Simulation summary

non-crystalline In–Ga–Zn oxide with [In]:[Ga]:[Zn] = 2:1:1, defect-free
functional: r2SCAN
remark: such values missed their lab check, which had only other elements; a learned potential made the glass
mean size of the quadrupole coupling C_Q of ¹¹⁵In (mean over 8 quenched samples): 197 MHz
mean size of the quadrupole coupling C_Q of ¹¹⁵In (lowest of 8 quenched samples): 183 MHz
mean size of the quadrupole coupling C_Q of ¹¹⁵In (highest of 8 quenched samples): 209 MHz
scatter (1σ) of the mean size of the quadrupole coupling C_Q of ¹¹⁵In (over 8 quenched samples): 9 MHz